Calculated properties

- p(2×2)-reconstructed Ge(100) slab (initially adsorbate-free, tilted dimers) with HBr added at an areal density of 0.8 nm⁻², recoil ejection of Br from the surface, single recoil event of 3.839 eV, outermost Br knocked outward at 0° to the surface normal, 1 Br-Ge bond to the substrate, 1.28 nm² supercell at 0 K: r2SCAN molecular dynamics force on Br at 18.39 fs (positive back toward the surface) 1.87 eV/Å, force on Br at 38.19 fs (positive back toward the surface) 1.67 eV/Å, force on Br at 60.19 fs (positive back toward the surface) 1.33 eV/Å, force on Br at 90.99 fs (positive back toward the surface) 0.95 eV/Å, force on Br at 126.19 fs (positive back toward the surface) 0.39 eV/Å
- initially bare Ru(0001), then modified (added Br: 1.3 per nm²), recoil ejection of Br from the surface, kick along the outward normal to the Br atom, which has 3 Br-Ru bonds to the surface and is outermost, 0.76 nm² cell at 0 K, one trajectory after a recoil of 3.94 eV: r2SCAN molecular dynamics force on Br at 17.17 fs (positive back toward the surface) 1.84 eV/Å, force on Br at 37.62 fs (positive back toward the surface) 1.80 eV/Å, force on Br at 62.57 fs (positive back toward the surface) 1.36 eV/Å, force on Br at 88.28 fs (positive back toward the surface) 0.88 eV/Å, force on Br at 124.07 fs (positive back toward the surface) 0.42 eV/Å